{"formula": "gas-phase reaction MoF5 + SiH4 → MoHF4 + SiH3F", "xc": "PBE0-D3(BJ)", "magnitude of the imaginary frequency at the transition state [1/cm]": 289, "Si···H separation in the TS structure for the bond undergoing scission [Å]": 1.723, "Mo···F separation in the TS structure for the bond undergoing scission [Å]": 2.040, "length of the incipient Mo-H bond at the first-order saddle point [Å]": 1.828, "length of the incipient F-Si bond at the first-order saddle point [Å]": 1.887}
{"formula": "the gas-phase reaction Ba(iPr-amd)2 + H2O → Ba(OH)(iPr-amd) + HiPr-amd", "case": "iPr-amd: N,N'-diisopropylacetamidinato", "xc": "PBE0-D3(BJ)", "magnitude of the imaginary frequency at the transition state [1/cm]": 789, "O···H separation in the TS structure for the bond undergoing scission [Å]": 1.205, "Ba···N separation in the TS structure for the bond undergoing scission [Å]": 3.006, "length of the incipient N-H bond at the first-order saddle point [Å]": 1.291, "length of the incipient Ba-O bond at the first-order saddle point [Å]": 2.565}
{"formula": "gas-phase reaction Ir(Me-amd)(chd) + NH3 → Ir(NH2)(chd) + HMe-amd", "case": "Me-amd: N,N'-dimethylacetamidinato, chd: 1,3-cyclohexadiene", "xc": "PBE0-D3(BJ)", "magnitude of the imaginary frequency at the transition state [1/cm]": 955, "N···H separation in the TS structure for the bond undergoing scission [Å]": 1.268, "Ir···N separation in the TS structure for the bond undergoing scission [Å]": 3.341, "length of the incipient N-H bond at the first-order saddle point [Å]": 1.268, "length of the incipient Ir-N bond at the first-order saddle point [Å]": 2.073}
{"formula": "gas-phase reaction Al(iPr-amd)(C2H5)2 → AlH(iPr-amd)(C2H5) + C2H4", "case": "iPr-amd: N,N'-diisopropylacetamidinate", "xc": "PBE0-D3(BJ)", "magnitude of the imaginary frequency at the transition state [1/cm]": 648, "TS C···H distance (bond cleavage) [Å]": 1.622, "TS Al···C distance (bond cleavage) [Å]": 2.25, "transition-state Al–H distance for the bond being formed [Å]": 1.681}
{"formula": "gas-phase reaction Ga(NEt2)3 + H2S → Ga(NEt2)2(SH) + HNEt2", "xc": "PBE0-D3(BJ)", "magnitude of the imaginary frequency at the transition state [1/cm]": 182, "S···H separation in the TS structure for the bond undergoing scission [Å]": 1.436, "Ga···N separation in the TS structure for the bond undergoing scission [Å]": 1.899, "length of the incipient N-H bond at the first-order saddle point [Å]": 1.697, "length of the incipient Ga-S bond at the first-order saddle point [Å]": 2.831}
{"formula": "the gas-phase reaction AlCl3 + H2S → AlCl2(SH) + HCl", "xc": "ωB97M-V", "magnitude of the imaginary frequency at the transition state [1/cm]": 485, "S···H separation in the TS structure for the bond undergoing scission [Å]": 1.859, "Al···Cl separation in the TS structure for the bond undergoing scission [Å]": 2.382, "length of the incipient Cl-H bond at the first-order saddle point [Å]": 1.444, "length of the incipient Al-S bond at the first-order saddle point [Å]": 2.275}
{"formula": "gas-phase reaction Sn(iPr)4 → SnH(iPr)3 + propene", "xc": "PBE0-D3(BJ)", "magnitude of the imaginary frequency at the transition state [1/cm]": 841, "C···H separation in the TS structure for the bond undergoing scission [Å]": 1.802, "Sn···C separation in the TS structure for the bond undergoing scission [Å]": 2.473, "length of the incipient Sn-H bond at the first-order saddle point [Å]": 1.981}
{"formula": "gas-phase reaction Zn(OEt)2 + H2S → Zn(OEt)(SH) + EtOH", "xc": "PBE0-D3(BJ)", "magnitude of the imaginary frequency at the transition state [1/cm]": 449, "S···H separation in the TS structure for the bond undergoing scission [Å]": 1.490, "Zn···O separation in the TS structure for the bond undergoing scission [Å]": 1.862, "length of the incipient O-H bond at the first-order saddle point [Å]": 1.422, "length of the incipient Zn-S bond at the first-order saddle point [Å]": 2.498}